When a-Zr0.5Bi0.39Nb0.11O1.86 is calculated with r2SCAN+rVV10 (remark: a learned potential made the glass; this method failed its lab check; its conductivities tend to be low), the vibrational thermal conductivity at 100 K in the Allen–Feldman model is 0.346 W/mK, the vibrational thermal conductivity at 150 K in the Allen–Feldman model is 0.489 W/mK, the vibrational thermal conductivity at 200 K in the Allen–Feldman model is 0.593 W/mK, the vibrational thermal conductivity at 250 K in the Allen–Feldman model is 0.667 W/mK, the vibrational thermal conductivity at 400 K in the Allen–Feldman model is 0.780 W/mK and the vibrational thermal conductivity at 500 K in the Allen–Feldman model is 0.814 W/mK.